First-principles data

Q: What does sX-LDA give for ZnAsS3 (space group C2/m)?
A: The calculated direct band gap is 2.438 eV.

Q: What does PBEsol give for Sr2IrPtGe6 (space group Amm2)?
A: The mean atomic volume is 20.0 A^3/atom.

Task: estimate the HSE06 result for Hf4PtCu (space group P4/mmm).
Answer: frequency of the lowest Γ-point optical mode (negative values denote imaginary frequencies) 56.63 cm-1

Task: estimate the PET-OMat-S (machine-learned potential) result for Sc3Co6ZnIn2 (space group C2/m) (remark: without LO-TO splitting).
Answer: highest optical phonon frequency at Γ 266 cm-1